Computed values

| formula | symmetry | case | functional | result | experimental value |
|---|---|---|---|---|---|
| rhombohedral Y2Fe12Co5 | R-3m | - | r2SCAN | ρ 7.40 g/cm3; energy above the convex hull of competing phases 87 meV atom⁻¹; cohesion energy 4.67 eV/atom; N(EF) 0.66 per eV per atom | - |
| CuZn2InSe4 | I-42m | - | r2SCAN | ρ 5.49 g/cm3; energy above the convex hull of competing phases 5 meV atom⁻¹; cohesion energy 3.12 eV/atom | - |
| α-quartz-type FePO4 | P3121 | - | r2SCAN+U | ρ 3.02 g/cm3; energy above the convex hull of competing phases 16 meV atom⁻¹ | density = 3.02 g/cm³ (α, trigonal) |
| NaCl-type YS | - | - | r2SCAN | ρ 4.76 g/cm3; cohesion energy 5.80 eV/atom; N(EF) 0.448 per eV per atom | density = 4.95 g/cm³ |
| tetragonal Er2FeGa8 | P4/mmm | - | r2SCAN | ρ 8.14 g/cm3; energy above the convex hull of competing phases 9 meV atom⁻¹; N(EF) 0.32 per eV per atom | - |
| tetragonal SrSn3Se4 | P4/mmm | spin-restricted | optB86b-vdW | ρ 5.61 g/cm3; N(EF) 0.003 per eV per atom | - |
| tetragonal DyIr2Si2 | I4/mmm | - | r2SCAN | ρ 12.26 g/cm3; energy above the convex hull of competing phases -100 meV atom⁻¹; N(EF) 0.36 per eV per atom | - |
| tetragonal Y4Te7 | P-42m | - | r2SCAN+rVV10 | ρ 6.28 g/cm3; energy above the convex hull of competing phases 35 meV atom⁻¹; cohesion energy 4.68 eV/atom; N(EF) 0.14 per eV per atom | - |
| monoclinic Ag2In2Te3Se | C2 | - | r2SCAN | ρ 5.79 g/cm3; energy above the convex hull of competing phases 6 meV atom⁻¹; cohesion energy 2.89 eV/atom | - |
| trigonal SrSi2 | P-3m1 | - | r2SCAN | ρ 3.40 g/cm3; energy above the convex hull of competing phases 5 meV atom⁻¹; cohesion energy 4.13 eV/atom; N(EF) 0.17 per eV per atom | SrSi2 (cubic, P4332): density = 3.35 g/cm³ |
| monoclinic Cu2ZnSnTe2Se2 | C2 | - | r2SCAN | ρ 5.83 g/cm3; energy above the convex hull of competing phases 35 meV atom⁻¹; cohesion energy 3.13 eV/atom | - |
| ZrTa3C4 | R-3m | - | r2SCAN | ρ 12.28 g/cm3; cohesion energy 8.29 eV/atom; N(EF) 0.276 per eV per atom | - |
| monoclinic VFe3Si2 | C2/m | - | r2SCAN | ρ 7.05 g/cm3; energy above the convex hull of competing phases 11 meV atom⁻¹; cohesion energy 5.00 eV/atom; N(EF) 0.12 per eV per atom | - |
| monoclinic Ho5SiS5 | Cm | - | r2SCAN | ρ 6.56 g/cm3; energy above the convex hull of competing phases 52 meV atom⁻¹; N(EF) 0.20 per eV per atom | - |
| olivine Mg2GeO4 | - | - | r2SCAN+rVV10 | ρ 4.08 g/cm3; energy above the convex hull of competing phases 26 meV atom⁻¹; cohesion energy 5.33 eV/atom | density = 4.029 g/cm³ (olivine, single crystal, 298 K) |
| orthorhombic TaCoGe | Pnma | - | PBEsol | ρ 12.69 g/cm3; energy above the convex hull of competing phases 53 meV atom⁻¹; N(EF) 0.24 per eV per atom | - |
| tetragonal Nb3Cu | P4/nmm | - | r2SCAN | ρ 8.59 g/cm3; energy above the convex hull of competing phases 33 meV atom⁻¹; cohesion energy 5.75 eV/atom; N(EF) 0.83 per eV per atom | - |
| orthorhombic SiP4O12 | Pbcn | - | r2SCAN | ρ 2.60 g/cm3; energy above the convex hull of competing phases 19 meV atom⁻¹; cohesion energy 5.40 eV/atom | - |
| orthorhombic Zn2GeSiN4 | Pmn21 | - | r2SCAN | ρ 5.54 g/cm3; energy above the convex hull of competing phases 40 meV atom⁻¹; cohesion energy 4.44 eV/atom | - |
| tetragonal Ti5Ni3 | P4/mmm | - | r2SCAN | ρ 6.05 g/cm3; energy above the convex hull of competing phases 24 meV atom⁻¹; cohesion energy 4.96 eV/atom; N(EF) 0.80 per eV per atom | - |
| Li2CN2 | I4/mmm | - | r2SCAN | ρ 1.53 g/cm3; energy above the convex hull of competing phases -367 meV atom⁻¹; cohesion energy 4.83 eV/atom | density = 1.51 g/cm³ (tetragonal) |
| monoclinic Gd5Y3O12 | C2 | - | r2SCAN | ρ 6.69 g/cm3; energy above the convex hull of competing phases 1 meV atom⁻¹; cohesion energy 7.10 eV/atom | - |
| orthorhombic GdZn2 | Imma | - | r2SCAN | ρ 7.92 g/cm3; energy above the convex hull of competing phases -42 meV atom⁻¹; cohesion energy 2.72 eV/atom; N(EF) 0.71 per eV per atom | - |
| tetragonal ZrCo2Si2 | I4/mmm | - | PBEsol | ρ 6.70 g/cm3; energy above the convex hull of competing phases -28 meV atom⁻¹; N(EF) 0.48 per eV per atom | - |